formula; space group; system; theory; remark; result; experimental value
SiO2; C2/c; +1.6% biaxial strain in the (010) plane; GGA-PBE; -; "E_strain 1.742 meV per atom; half-trace of the in-plane stress tensor (compression negative) 1.376 GPa"; -
Ga3Al3PAs5; P3m1; -; PET-OMat-S (machine-learned potential); -; heat of formation -0.41 eV atom⁻¹; -
CuBr; -; 2D form; HSE; -; VBM depth below vacuum 6.34 eV; -
TaVCSi; R3m; -; GGA-PBE; -; "calculated density 8.683 g cm⁻³; mean nearest-neighbor separation 2.230 Å; cell length a 3.040 Å; c-axis lattice parameter 19.49 Å; avg. NN distance at the V site (3 neighbors) 2.032 Å"; -
cubic Ca2Sn; -; -; GGA-PBEsol; -; bulk elastic modulus 33 GPa; -
L10 PdFe; P4/mmm; -; PET-OMat-S (machine-learned potential); without LO-TO splitting; top zone-centre optical mode 230 1/cm; -
IrNi2Cu2; I4/mmm; -; PET-OMat-S (machine-learned potential); -; "elastic modulus C44 103.8 GPa; Poisson's ratio (Voigt–Reuss–Hill average) 0.338; isotropic aggregate VP 4.881 km/s; transverse wave speed cT in a polycrystalline solid 2.412 km/s; Debye temperature from elastic constants 351.3 K"; -
NiAl; C2/m; -2% biaxial strain in the (010) plane; GGA-PBEsol; -; "near-Fermi-level density of states (DOS, window half-width ≈ 0.2 eV) 0.496 states/eV per atom; E_strain 8.132 meV per atom; half-trace of the in-plane stress tensor (compression negative) -5.259 GPa"; -
1T-HfSe2; -; -; LAK; -; calculated VBM–CBM gap 0.73 eV; band gap = 1.13 eV
YAlO3; R-3c; +1% biaxial strain in the (0001) plane; GGA-PBEsol; -; calculated smallest direct gap 4.954 eV; -
rutile NbO2; P42/mnm; -; revTPSS; -; near-Fermi-level density of states (DOS, window half-width ≈ 0.2 eV) 0.493 states/eV per atom; -
GaAlSb2; Pmc21; -; PBE+D3(BJ); -; calculated VBM–CBM gap 0.35 eV; -
YInGaN3; C2/m; on the lattice of YInAlN3; GGA-PBEsol; -; average electron effective mass 0.13 m_0; -
NaCrMoS4; P2/m; -; PET-OMat-S (machine-learned potential); -; "shear modulus (VRH average) 18.63 GPa; isotropic Young's modulus in the Voigt–Reuss–Hill (VRH) scheme 47.50 GPa; Poisson's ratio (Voigt–Reuss–Hill average) 0.275; isotropic aggregate VP 4.140 km/s; transverse wave speed cT in a polycrystalline solid 2.306 km/s; Debye temperature from elastic constants 280.4 K"; -
LuRu3B2; P6/mmm; -1.5% biaxial strain in the (0001) plane; GGA-PBEsol; -; "near-Fermi-level density of states (DOS, window half-width ≈ 0.2 eV) 0.593 states/eV per atom; E_strain 9.239 meV per atom; half-trace of the in-plane stress tensor (compression negative) -7.489 GPa"; -
Ge7Si; Pmm2; -3% biaxial strain in the (100) plane; GGA-PBE; -; atomic volume 22.6 Å^3/atom; -